DFT results

triclinic Sc₂Ti₂N₃ (P-1), phosphorus incorporated on the nitrogen sublattice (next to 3 Sc and 3 Ti), substitution level 1/15 by r²SCAN => lattice constant a 3.167 Å, lattice constant b 5.347 Å, lattice constant c 5.545 Å, mean distance from the doped site to its 6 nearest neighbours 2.346 Å, change in volume per atom 3.394 %
tetragonal Nb₂In₅(100) (P4/mbm), 5.0 Å slab by r²SCAN => mean distance to the nearest neighbour 2.934 Å, distance between the film's outermost nuclei 5.455 Å, shortest distance between two atoms 2.872 Å
tetragonal KMoPO₅Cl(100) (P4/nmm), 12.9 Å slab by GGA-PBEsol => net magnetic moment 0.11 μB per atom
monoclinic SrY₂F₈ (C2) by SevenNet-0 (machine-learned potential) => formation energy -3.99 eV per atom